Simulation summary

Compound, Case, Method, Remark, Result
Si(001)(2×1)-H, "band of the wag of SiH2 bonded to two Si (2 modes per cell) at the reacting site before the step H* + H* → H2(g) (with both atoms from the first of two neighbouring top atoms that aren't dimerised (SiH-H and SiH-H); each site atom also has an outer H), slab model with a cell area of 2.4 nm²", rev-vdW-DF2, -, intensity-weighted centroid of the harmonic frequencies 635 cm⁻¹
amorphous SiO2 surface with 4.1 OH groups per nm², "band of the antisymmetric Si-O stretch of O bonded to two Si (the lower in wavenumber of 2 such; one mode per cell) at the reacting site after the step O-H* + O-SiCl3* → (O)2SiCl2* + HCl (earlier: SiCl4 binds at O-H and loses Cl as HCl), slab model with a cell area of 1.5 nm²", PBEsol, "such values missed their lab check in r2SCAN+rVV10; one small patch, and a learned potential made the glass; the product may have lower forms", harmonic vibrational frequency 946 cm⁻¹